First-principles data

cubic dititanium carbide
functional: r2SCAN
ΔEf: -0.75 eV per atom

fluorite-type AuIn2
functional: r2SCAN
ΔEf: -0.31 eV per atom
experiment: formation enthalpy -18 kcal/mol (298.15 K)

sodium hydroxide (NaOH) (space group No. 11)
functional: r2SCAN+rVV10
ΔEf: -1.46 eV per atom
experiment: NaOH (rhombic, Cmcm): formation enthalpy -425 kJ/mol (298 K)

trigonal cesium bismuth bromide
functional: r2SCAN+rVV10
ΔEf: -1.42 eV per atom

La2S2Te (space group No. 164)
functional: r2SCAN+rVV10
ΔEf: -2.34 eV per atom

ZnInGaSe4 (space group I-4)
functional: r2SCAN+rVV10
ΔEf: -0.75 eV per atom

Ba6Cl2O12PtRu2 (space group No. 164)
functional: r2SCAN
ΔEf: -2.27 eV per atom

Bi2O6Te (space group No. 14)
functional: r2SCAN
ΔEf: -1.24 eV per atom

manganotantalite (manganese tantalate)
functional: r2SCAN+U
ΔEf: -3.00 eV per atom

ClErH2O2 (space group No. 11)
functional: r2SCAN+rVV10
ΔEf: -2.39 eV per atom

AlN3SiSr (space group No. 4)
functional: r2SCAN
ΔEf: -1.47 eV per atom

AgAuF6 (space group R-3)
functional: r2SCAN
ΔEf: -1.20 eV per atom

sodium yttrium oxide (NaYO2) (space group No. 15)
functional: r2SCAN
ΔEf: -3.05 eV per atom

Co2La2O3Se2 (space group No. 139)
functional: r2SCAN
ΔEf: -2.19 eV per atom

AlAuSe2 (space group No. 72)
functional: r2SCAN+rVV10
ΔEf: -0.64 eV per atom

defect chalcopyrite HgAl2Se4 (space group I-4)
functional: r2SCAN
ΔEf: -0.83 eV per atom